| Compound | Symmetry | System | Functional | Remark | Result | experiment |
|---|---|---|---|---|---|---|
| tetragonal SnZr2HfO8 | P-42m, no. 111 | - | PBE | doubtful: the cell and its end members may not have kept one structure | energy of mixing from HfZr3O8 and HfSn3O8 in the P-42m structure -9.888 meV/atom | - |
| wurtzite gallium nitride | - | (10-10) surface, 13.8 Å slab | PBEsol | - | theoretical band gap 1.62 eV | bulk GaN (hexagonal, P63mc): band gap 3.4 eV |
| Li2CoTiO4 | C2/m | (010) surface, 7.4 Å film | PBE | doubtful | surface energy 1.38 J/m² | - |
| orthorhombic Ge3Si5 | Amm2, no. 38 | v_Ge⁰ center (site 1 of 2), supercell size: 32 atoms, chemical potential limit: Ge-rich | PET-MAD-S 1.6 (machine-learned potential) | - | formation energy 3.84 eV | - |
| orthorhombic cobalt monoboride | Pnma, no. 62 | (010) surface, 4.6 Å slab | WC | - | work function 5.23 eV | - |
| rock-salt hafnium carbide | - | (001) surface, 4.6 Å slab | PBEsol | doubtful | work function 3.12 eV | HfC (Fm-3m): work function 3.4 eV |
| Hf3SnS5Se2Te | Cm | - | PET-MAD-S 1.6 (machine-learned potential) | - | volume 24.9 Å³ per atom | - |
| boron nitride | - | slab model of the (110) surface, thickness ~9 Å, Al replacing the outermost B atoms | HSE06@PBE | - | ionization energy 3.78 eV | - |
| InAlB2Sb4 | Cm | (010) surface, 8.1 Å film | r²SCAN | - | electron affinity 4.35 eV | - |
| trigonal W2S3Se | P3m1, no. 156 | v_Se⁰ center, supercell of 24 atoms | HSE06@PBE | - | theoretical widest gap near the Fermi level 1.034 eV; theoretical gap between filled and empty levels 1.034 eV | - |
| 4H-zinc sulfide | - | In_Zn center (site 1 of 2), x_In = 6.25% | HSE06 | doubtful | net spin moment of the cell 0.499 μB; largest spin moment on one atom 0.165 μB | - |
| hexagonal lithium zinc antimonide | P6_3mc, no. 186 | - | HSE06@PBE | - | theoretical band gap 0.99 eV | - |
| tetragonal Co2ThSi2 | I4/mmm, no. 139 | (100) surface, 4.0 Å slab | r²SCAN | - | density of states within about 0.2 eV of the Fermi level 0.416 states/eV per atom; largest spin moment on one atom 0.000 μB | - |
| monoclinic TaHf7C5 | Cm, no. 8 | - | MACE-MPA-0 (machine-learned potential) | - | shear modulus (Hill average) 98.98 GPa; Young's modulus (Hill average) 253.2 GPa; highest zone-centre vibration of the computed cell 587.2 cm⁻¹; energy of mixing from Hf8C5 and Ta8C5 in the R-3m structure -1.818 meV/atom | - |
| orthorhombic NiCoB | Ima2, no. 46 | (010) surface, 9.8 Å slab | PBEsol | - | work function 4.40 eV | - |
| Ga2AsSb | P3m1 | (11-20) surface, 6.3 Å film | SevenNet-l3i5 (machine-learned potential) | - | surface energy 0.41 J/m² | - |